At the RPBE at r2SCAN's lattice level, an aluminum dopant on a lanthanum site neighboring a silicon dopant on a lanthanum site in A-lanthanum sesquioxide (charge -1, C1 symmetry, local vibrational mode: the 2nd highest of 7, mainly a stretch of O-Si) (remark: its lab check passed, but had no case like this; the structure may be metastable in r2SCAN) shows a harmonic vibrational wavenumber of 672 cm⁻¹.
According to rev-vdW-DF2, the band of the Si-H stretch of SiH bonded to three Mo (one mode per cell) at the reacting site before the step SiH3* → SiH2* + H* (earlier: SiH4 dissociates at its bond to H) on clean (110) surface of molybdenum (1.1 nm² cell) (remark: such values missed their lab check in r2SCAN+rVV10) has an ω$_{harm}$ of 2123 cm⁻¹.
According to HSE06 at r2SCAN's lattice, Mn on Ga's site next to S on N's site in wurtzite GaN (space group P63mc) (charge 0, Cs symmetry, local vibrational mode: the 3rd highest of 3, mainly a stretch of Mn-S, in a phonon gap) (remark: its lab check passed, but had no case like this) has a harmonic vibrational wavenumber of 390 cm⁻¹.
According to PBEsol, the band of the rock of CH3 bonded to N (the 3rd highest in wavenumber of 3 such; 6 modes per cell) at the reacting site after the step O-H* + Hf(NMe2)4 → O-Hf(NMe2)3* + HNMe2 on Si$_{0.5}$Ge$_{0.5}$(100), with OH on each dimer's Si and H on its Ge, on alternate sides of the row (1.2 nm² cell) (remark: one random arrangement of the alloy; the product may have lower forms) has an intensity-weighted mean harmonic frequency of 1041 cm⁻¹.
At the HSE06 at r2SCAN's lattice level, a silicon dopant on an arsenic site neighboring a tellurium dopant on an arsenic site in gallium monoarsenide (charge 0, Cs symmetry, local vibrational mode: the 3rd highest of 3, mainly a stretch of Ga-Si) shows an ω$_{harm}$ (64-site cell, 1 k-point) of 383 cm⁻¹.
At the rev-vdW-DF2 level, the band of the torsion of OH bonded to Si (one mode per cell) at the reacting site after the step O-H* + HfCl4 → O-HfCl3* + HCl on amorphous SiO2 with 4.1 OH per nm² (1.5 nm² cell) (remark: such values missed their lab check in r2SCAN+rVV10; one small patch, and a learned potential made the glass; the product may have lower forms; less sure, as it couples to atoms that were held) shows an ω$_{harm}$ of 420 cm⁻¹.
At the r2SCAN+rVV10 level, a gain peak (mostly the C-H stretch of CH bonded to two C and Ir; the lower in wavenumber of 2 such) in the infrared difference spectrum (after less before, reacting groups only, field normal to the surface, 20 cm-1 line width) of the step RuCp2 → Ru(C5H5)* + C5H5* on clean (111) surface of iridium (1.0 nm² cell) (remark: such values missed their lab check in r2SCAN+rVV10; the product may have lower forms) shows an ω$_{harm}$ of 3096 cm⁻¹.
According to HSE06-D3(BJ), the band of the C-C stretch of CH bonded to two C and Ru (the lower in wavenumber of 2 such; one mode per cell) at the reacting site after the step N-H* + RuCp2 → N-Ru(C5H5)* + CpH on β-Si$_{3}$N$_{4}$(0001) functionalized with NH$_{2}$ at 6.0/nm² and NH at 6.0/nm² (1.5 nm² cell) (remark: such values missed their lab check in r2SCAN+rVV10; the product may have lower forms) has an ω$_{harm}$ of 1140 cm⁻¹.
At the PBEsol at r2SCAN's lattice level, an indium dopant on a zinc site neighboring hydrogen at an interstitial site in zinc monoselenide (charge 0, C3v symmetry, local vibrational mode: the highest of 2, mainly a stretch of In-H) shows an ω$_{harm}$ (64-site cell, 1 k-point) of 1427 cm⁻¹.
At the r2SCAN+rVV10 level, a loss peak (mostly the Si-H stretch of SiH bonded to three Si) in the infrared difference spectrum (after less before, reacting groups only, field normal to the surface, 20 cm-1 line width) of the step Si-H* + CoCp2 → Si-C5H5* + CoH(C5H5) on H-terminated Si(100)-(2×1) (one H per dimer atom) (1.2 nm² cell) (remark: the product may have lower forms) shows an ω$_{harm}$ of 2158 cm⁻¹.
At the r2SCAN+rVV10 level, the band of the torsion of CH3 bonded to two Rh (one mode per cell) at the reacting site after the step AlMe3 → AlMe2* + Me* on clean (111) surface of rhodium (1.0 nm² cell) (remark: such values missed their lab check in r2SCAN+rVV10; the product may have lower forms) shows an ω$_{harm}$ of 302 cm⁻¹ and a harmonic frequency with H replaced by D of 215 cm⁻¹.
At the r²SCAN level, lithium at an interstitial site in germanium (at the measured lattice, charge +1, Td symmetry, local vibrational mode: the only one, 3-fold degenerate) shows a harmonic vibrational wavenumber of 374 cm⁻¹, an ω$_{harm}$ (64-site cell, 1 k-point) of 381 cm⁻¹ and a harmonic vibrational wavenumber after ⁷Li → ⁶Li substitution of the defect Li atom of 399 cm⁻¹.